DFT results

Task: estimate the DFT (LDA) result for the (100) surface of Ti2Ir (I4/mmm, no. 139) (7.6 Å slab).
Answer: density of states within about 0.2 eV of the Fermi energy 1.165 states/eV per atom

Task: estimate the DFT-r2SCAN result for Si_Ni⁰ (13-fold site) in Ni2Si (Pmmn, no. 59) (36-atom host supercell).
Answer: density of states within about 0.4 eV of the Fermi energy 0.350 states/eV per atom

Q: What does BEEF-vdW give for Hf3Si2 (P4/mbm, no. 127) (remark: doubtful: it includes the strain energy of another functional's geometry)?
A: The heat of formation is -0.79 eV atom⁻¹.

Q: What does DFT-PBEsol give for V_Fe⁰ (site 2 of 4) in Fe13Ir3 (P4/mmm, no. 123) (supercell size: 32 atoms, chemical potential limit: Ir-rich)?
A: The defect formation energy is 2.12 eV.

Q: What does r2SCAN+D3(BJ) give for Zn_Cu⁰ (next to 10 Cu and 2 Zn) in Cu7Zn (Fm-3m, no. 225) (32-atom host supercell)?
A: The density of states within about 0.4 eV of the Fermi energy is 0.268 states/eV per atom.

Q: What does MS1 give for In5NP3As (Cm, no. 8) (remark: doubtful: it includes the strain energy of another functional's geometry)?
A: The heat of formation is -0.10 eV atom⁻¹.

Task: estimate the PET-OMat-S (machine-learned potential) result for Ta4FeZn (P4/mcc, no. 124).
Answer: Hill-averaged shear modulus GH 61.56 GPa, VRH-averaged elastic modulus E 165.7 GPa, C11 264.7 GPa, C12 136.8 GPa, C13 147.8 GPa and C33 221.6 GPa

Q: What does SCAN+rVV10 give for Ta2Nb5MoAsP7 (P1, no. 1) (pair in the far arrangement) (remark: doubtful: it includes the strain energy of another functional's geometry)?
A: The pair interaction energy (negative = attractive) is 0.014 eV.

Task: estimate the DFT-PBEsol result for the (010) surface of Rh6NiAl5 (Cmmm, no. 65) (12.6 Å slab).
Answer: total magnetic moment per atom 0.11 μ_B/atom

Task: estimate the PBEsol+DMFT result for ilmenite-type ZnTiO3 (R-3).
Answer: maximum PM-phase persistent d-shell moment 0.000 Bohr magnetons and maximum instantaneous local moment of a d shell 1.172 Bohr magnetons

Q: What does optB88-vdW give for V_Ga⁰ (site 1 of 2) in InGa3N4 (Pmm2, no. 25) (pure-element reservoirs, 32-atom supercell) (remark: doubtful: it includes the strain energy of another functional's geometry)?
A: The defect formation energy is 7.18 eV.

Q: What does DFT-r2SCAN give for the (110) surface of Ti3Ru2Pt (P4/mmm) (6.6 Å film)?
A: The average nearest-neighbor distance is 2.581 Å, the extent of the slab's atomic coordinates along the surface normal is 4.541 Å and the min. internuclear distance is 2.470 Å.

Q: What does MACE-MPA-0 (machine-learned potential) give for CaFeC (P4/nmm)?
A: The C44 is 14.93 GPa, the ν_VRH is 0.258, the longitudinal acoustic velocity (polycrystalline average) is 5.459 km s⁻¹, the polycrystalline shear wave velocity is 3.116 km s⁻¹ and the θD from elastic constants is 404.3 K.

Q: What does optPBE-vdW give for the (11-20) surface of TiNbC (R3m) (4.6 Å film)?
A: The electron work function is 3.54 eV.

Task: estimate the DFT-HSE06 result for As_Te in Na5CuO2Te (P4/mmm, no. 123) (1/4 substitution).
Answer: theoretical largest gap near EF 1.657 eV, theoretical gap between the highest occupied and lowest unoccupied levels 0.000 eV, total magnetization of the cell 1 Bohr magnetons and highest spin moment of any atom 0.612 Bohr magnetons

Q: What does DFT-HSE06 give for HfSn2SiO8 (I-4m2, no. 119)?
A: The theoretical largest gap near EF is 4.213 eV and the theoretical gap between the highest occupied and lowest unoccupied levels is 4.213 eV.

Task: estimate the MACE-MPA-0 (machine-learned potential) result for NiSi2 (Fm-3m, no. 225).
Answer: Hill-averaged shear modulus GH 49.87 GPa, VRH-averaged elastic modulus E 135.8 GPa, C11 219.7 GPa, C12 135.8 GPa, C44 56.01 GPa and ν_VRH 0.362

Q: What does DFT (LDA) give for InGaAl3P5 (R3m)?
A: The reciprocal of the direction-averaged inverse hole effective mass is 0.312 m_e.

Task: estimate the DFT-r2SCAN result for Pt_Ni in TaNbNi (Fmmm, no. 69) (1/12 substitution).
Answer: density of states within about 0.4 eV of the Fermi energy 0.900 states/eV per atom

Task: estimate the PET-MAD-S 1.6 (machine-learned potential) result for the (110) surface of Zr2RuZn (P4/mmm, no. 123) (6.9 Å slab).
Answer: surface formation energy 1.73 J/m²

Q: What does DFT-HSE06 give for Au_Pd⁰ in YPdAuIn (F-43m, no. 216) (pure-element reservoirs, 32-atom supercell) (remark: doubtful: it includes the strain energy of another functional's geometry)?
A: The defect formation energy is 0.49 eV.

Q: What does DFT (LDA) give for Ir_Sb in Cu3SbSe4 (I-42m, no. 121) (1/4 substitution)?
A: The density of states within about 0.4 eV of the Fermi energy is 0.379 states/eV per atom.

Q: What does DFT-r2SCAN give for Ta2C (Pnma, no. 62)?
A: The density of states within about 0.4 eV of the Fermi energy is 0.223 states/eV per atom, the Hill-averaged shear modulus GH is 160.2 GPa, the VRH-averaged elastic modulus E is 402.3 GPa, the ν_VRH is 0.255, the longitudinal acoustic velocity (polycrystalline average) is 5.699 km s⁻¹ and the polycrystalline shear wave velocity is 3.266 km s⁻¹.

Task: estimate the DFT-HSE06 result for Ti2Ru3Al (P4/mmm, no. 123).
Answer: theoretical energy band gap 0.00 eV

Task: estimate the DFT-r2SCAN result for P_S (site 2 of 3) in Zn8S3Se5 (R3m, no. 160) (1/9 substitution).
Answer: a-axis length 3.936 Å, lattice constant c 77.02 Å, average distance from the dopant site to its 4 nearest neighbors 2.321 Å and change in average atomic volume 0.071 %

Task: estimate the DFT-r2SCAN result for GeSc2Te4 (I-4m2, no. 119).
Answer: a-axis length 5.911 Å, lattice constant c 11.71 Å, volumetric mass density 5.462 g/cc, average nearest-neighbor distance 2.909 Å and min. internuclear distance 2.887 Å

Q: What does DD-r2SCANH give for O_F (next to 8 F, 1 La, 1 Na and 2 Sr) in NaSrLaF6 (P3, no. 143) (16.7% O substitution)?
A: The theoretical gap between the highest occupied and lowest unoccupied levels is 7.319 eV, the total magnetization of the cell is 1 Bohr magnetons and the highest spin moment of any atom is 0.931 Bohr magnetons.

Task: estimate the DFT-PBEsol result for a neutral Sb-on-P antisite (site 4 of 4) in Ga5P4Sb (Cm) (30-atom cell, from the pure elements).
Answer: defect formation energy 0.76 eV

Q: What does SOGGA11 give for V_Te⁰ (site 1 of 2) in Y8Bi3SbTe4 (R-3m, no. 166) (32-atom host supercell)?
A: The density of states within about 0.4 eV of the Fermi energy is 0.435 states/eV per atom.

Task: estimate the DFT (LDA) result for a nanosheet of HMnCl3.
Answer: valence band maximum below the vacuum level 6.18 eV

Task: estimate the DFT-r2SCAN result for the (110) surface of AgIn2SbTe2 (Cmc21, no. 36) (13.7 Å slab).
Answer: conduction band minimum below the vacuum level 3.98 eV

Q: What does rev-vdW-DF2 give for Sc_Sn⁰ (site 2 of 2) in ScAgSn2Se4 (P2/m, no. 10) (32-atom host supercell)?
A: The theoretical largest gap near EF is 0.529 eV and the theoretical gap between the highest occupied and lowest unoccupied levels is 0.000 eV.